A15 V3Sb (space group Pm-3n) by PBE (remark: doubtful) -> density of states within about 0.2 eV of the Fermi level 0.595 states/eV per atom
hafnium zirconium selenide HfZr<sub>2</sub>Se<sub>6</sub> (space group No. 139) by PBE (remark: doubtful) -> density of states within about 0.2 eV of the Fermi level 0.351 states/eV per atom
SrPd<sub>2</sub>Ga<sub>2</sub> intermetallic (space group No. 139) by PBE -> density of states within about 0.2 eV of the Fermi level 0.552 states/eV per atom, shear modulus (Hill average) 13.66 GPa, Young's modulus (Hill average) 38.24 GPa, elastic constant C11 85.33 GPa, elastic constant C12 39.30 GPa, elastic constant C13 64.72 GPa
NbSiC<sub>2</sub> (space group No. 156), -2.4% biaxial strain in the (0001) plane by PBE -> density of states within about 0.2 eV of the Fermi level 0.285 states/eV per atom, energy relative to the unstrained cell 17.03 meV/atom, mean in-plane stress, positive in tension -9.275 GPa
CoFe (space group Amm2), +2.4% biaxial strain in the (100) plane, other dimensions held by PBEsol -> density of states within about 0.2 eV of the Fermi level 0.920 states/eV per atom, spin polarisation near the Fermi level -64.19 %, largest spin moment on one atom 2.674 μB, mean in-plane stress, positive in tension 10.89 GPa; vs observed: unstrained Fe0.5Co0.5 (alloy): ordered moment 2.9 μB (for Fe, neutron diffraction)
Co<sub>2</sub>PdNi intermetallic (space group No. 166) by PBEsol -> density of states within about 0.2 eV of the Fermi level 1.192 states/eV per atom, spin polarisation near the Fermi level -63.93 %, largest spin moment on one atom 1.748 μB
PbCdSSe (space group No. 123) by r2SCAN -> density of states within about 0.2 eV of the Fermi level 0.110 states/eV per atom
RuAgCu intermetallic (space group No. 156) by PBEsol -> density of states within about 0.2 eV of the Fermi level 0.930 states/eV per atom
LaInN2 (space group P4/mmm) by TPSS -> density of states within about 0.2 eV of the Fermi level 0.304 states/eV per atom, mean Fermi velocity 2.841 10⁵ m/s
PtZn intermetallic (space group No. 194) by PBE -> density of states within about 0.2 eV of the Fermi level 0.271 states/eV per atom
SbTaBi<sub>2</sub>I<sub>2</sub> (space group No. 187) by PBE -> density of states within about 0.2 eV of the Fermi level 0.667 states/eV per atom
molybdenum rhenium sulfide MoReS<sub>6</sub> (space group No. 83) by RPBE+SOC -> density of states within about 0.2 eV of the Fermi level 0.357 states/eV per atom
TiW (space group Cmmm), +2% biaxial strain in the (010) plane by r2SCAN -> density of states within about 0.2 eV of the Fermi level 1.377 states/eV per atom, mean Fermi velocity 4.033 10⁵ m/s, energy relative to the unstrained cell 10.88 meV/atom, mean in-plane stress, positive in tension 5.229 GPa
Cr<sub>3</sub>Fe<sub>3</sub>GaBi intermetallic (space group No. 6), -4.5% uniaxial strain along [100] by PBEsol (remark: doubtful) -> density of states within about 0.2 eV of the Fermi level 0.926 states/eV per atom, spin polarisation near the Fermi level -15.04 %, largest spin moment on one atom 2.243 μB, energy relative to the unstrained cell 5.543 meV/atom, uniaxial stress, positive in tension -4.554 GPa
EuPd<sub>2</sub>Sn<sub>2</sub> intermetallic (space group No. 129), +1.5% biaxial strain in the (100) plane, other dimensions held by PBEsol (remark: doubtful) -> density of states within about 0.2 eV of the Fermi level 1.068 states/eV per atom, spin polarisation near the Fermi level 55.84 %
HfPtGe2 (space group Pmn21), +1% biaxial strain in the (001) plane by PBE -> density of states within about 0.2 eV of the Fermi level 0.392 states/eV per atom, energy relative to the unstrained cell 1.687 meV/atom, mean in-plane stress, positive in tension 1.546 GPa
titanium bismuth iron oxide (TiBiFe₂O₆) (space group R3) by PBE (remark: doubtful: the average over energy may be far from the value at the Fermi level itself, and can even change the other way) -> density of states within about 0.2 eV of the Fermi level 0.711 states/eV per atom, spin polarisation near the Fermi level 22.14 %
strontium calcium ruthenium oxide SrCaRu<sub>2</sub>O<sub>6</sub> (space group No. 44), -1% uniaxial strain along [100] by PBEsol -> density of states within about 0.2 eV of the Fermi level 0.556 states/eV per atom, spin polarisation near the Fermi level -23.41 %, largest spin moment on one atom 1.215 μB, energy relative to the unstrained cell 0.676 meV/atom, uniaxial stress, positive in tension -1.915 GPa
TaMo<sub>3</sub> intermetallic (space group No. 10) by PBEsol -> density of states within about 0.2 eV of the Fermi level 0.440 states/eV per atom, mean Fermi velocity 7.248 10⁵ m/s
Cu<sub>6</sub>CTe (space group No. 187) by LDA -> density of states within about 0.2 eV of the Fermi level 0.156 states/eV per atom
titanium molybdenum nitride TiMoN<sub>2</sub> (space group No. 194) by WC -> density of states within about 0.2 eV of the Fermi level 0.595 states/eV per atom
ScBN2 (space group Cmm2) by rev-vdW-DF2 -> density of states within about 0.2 eV of the Fermi level 0.239 states/eV per atom, mean Fermi velocity 3.224 10⁵ m/s
InGaNSb (space group No. 160) by PBE -> density of states within about 0.2 eV of the Fermi level 0.198 states/eV per atom
bismuth ruthenium iron oxide Bi<sub>2</sub>RuFeO<sub>6</sub> (space group No. 146), -4.5% biaxial strain in the (0001) plane, other dimensions held by PBE (remark: doubtful) -> density of states within about 0.2 eV of the Fermi level 0.643 states/eV per atom, spin polarisation near the Fermi level 30.47 %